First-principles data

InAl4P5 in I-4, (100) surface, 17.5 Å film; GGA-PBEsol; E_surf: 1.55 J m-2
ordered BaSe1.5S0.5 in P1, neutral V_Ba (site 2 of 2), 36-atom supercell, referenced to the pure elements; r2SCAN meta-GGA; energy of formation: 6.92 eV
Al5S8 in F-43m, (001) face, 14.7 Å slab; optB88-vdW; theoretical bandgap energy: 0.00 eV
YRhPdIn in F-43m, (110) face, 9.4 Å slab; BLYP; near-Fermi-level density of states (DOS, window half-width ≈ 0.2 eV): 0.532 states/eV per atom
BaSr2Mg in C2/m, Mn_Mg, site fraction 1/8; GGA-PBEsol; near-Fermi-level density of states (DOS, window half-width ≈ 0.4 eV): 1.191 states/eV per atom; spin polarization near the Fermi level: -3.55 %; total spin moment per cell: 4.118 μB; maximum spin magnetic moment on a single atom: 4.374 μB
HfSn2PtSe8, sheet; BEEF-vdW; IP: 5.97 eV
ordered InP0.5As0.5 in Pmn2_1, (100) face, 10.6 Å slab; HSE06 hybrid DFT; IP: 5.42 eV
Ti4NiGaN2 in P-6m2; GGA-PBEsol; cell volume per atom: 12.1 Å3/atom
NiCuF6 in R-3; PET-OMat-S (machine-learned potential); bulk elastic modulus: 40 GPa
Zr5In in Cmmm, (010) face, 20.4 Å slab; GGA-PBEsol; work function: 4.03 eV
TiNi2Cu in Pmmn, (100) face, 4.2 Å slab; HSE06 hybrid DFT; work function: 4.44 eV
ordered Mg0.75Hg0.25Se in Pmn2_1, Ag_Hg, site fraction 1/4; DFT-LDA (remark: doubtful: the moment doesn't fit the electron count, so bands are partly filled on this k-mesh); total spin moment per cell: 0.591 μB; maximum spin magnetic moment on a single atom: 0.109 μB
Sc5Zn4Al in P4/mmm, (101) face, 13.0 Å slab; HSE06 hybrid DFT; near-Fermi-level density of states (DOS, window half-width ≈ 0.2 eV): 0.541 states/eV per atom
SrPtAuSn2 in P4/nmm, (100) face, 9.4 Å slab; HSE06 hybrid DFT (remark: doubtful: it includes the strain energy of another functional's geometry); E_surf: 0.79 J m-2
Ca2VIr3 in P63/mmc; r2SCAN+SOC (remark: doubtful: it includes the strain energy of another functional's geometry); formation energy per atom: -0.53 eV atom⁻¹
AgHgSI in P2_12_12_1, Te_I, site fraction 1/8; r2SCAN meta-GGA; theoretical largest eigenvalue gap in the neighborhood of the Fermi level: 1.391 eV; theoretical HOMO-LUMO gap: 0.000 eV
CoNi2Zn in R-3m, (10-10) surface, 5.8 Å film; r2SCAN+rVV10; near-Fermi-level density of states (DOS, window half-width ≈ 0.2 eV): 0.930 states/eV per atom; spin polarization near the Fermi level: -61.39 %; maximum spin magnetic moment on a single atom: 2.091 μB
Pt2Pd in I4/mmm, (110) face, 9.8 Å slab; GGA-PBEsol; near-Fermi-level density of states (DOS, window half-width ≈ 0.2 eV): 1.803 states/eV per atom
Cu2AlGaO4 in Imm2; GGA-PBEsol; formation energy per atom: -1.77 eV atom⁻¹
Bi3AsSe2 in C2/c, neutral V_Bi (site 2 of 2), 36-atom supercell, referenced to the pure elements; PET-OMAD-S (machine-learned potential); energy of formation: -0.08 eV
MgLaSn2 in I-42m; HSE06 hybrid DFT; near-Fermi-level density of states (DOS, window half-width ≈ 0.4 eV): 0.225 states/eV per atom
AuIn2Sn2Sb in R-3m; r2SCAN meta-GGA; cell volume per atom: 25.7 Å3/atom
Sc2C3N6 in C2/m, neutral V_N (site 1 of 3), 33-atom host supercell; r2SCAN meta-GGA; mean outward relaxation of the nearest neighbours around the defect: -0.270 Å; largest displacement of a host atom: 0.321 Å
Mg2In4Ga in P1, Sn substituting for In (site 8 of 8), 1 in 16; GGA-PBEsol; near-Fermi-level density of states (DOS, window half-width ≈ 0.4 eV): 0.405 states/eV per atom